## Pd5Co (Cmmm, #65), at a pressure of 5 GPa
r2SCAN results
net moment: 0.64 μB/atom

## BiIrRbO6 (P312, #149)
HSE06 results
net moment: 0.33 μB/atom

## Mn2As2O7 (C2/m, #12), (001)-layered antiferromagnetic order
optPBE-vdW results
net moment: 0.00 μB/atom

## RbH3Cu2S2O10 (C2/m, #12)
PBEsol results
remark: not the ground state
net moment: 0.11 μB/atom

## Ni7Co5 (C2/m, #12)
PBEsol results
net moment: 1.06 μB/atom

## Heusler Ni2MnSb (Fm-3m)
PBEsol results
net moment: 0.97 μB/atom
experimental value: saturation moment per atom 0.88 μB (L2_1)

## NiAg2Cu4 (R3m), at 5 GPa
PBEsol results
net moment: 0.00 μB/atom

## CrBaS2 (P4/nmm, #129), -1.5% biaxial strain parallel to (001)
PBEsol results
net moment: 0.98 μB/atom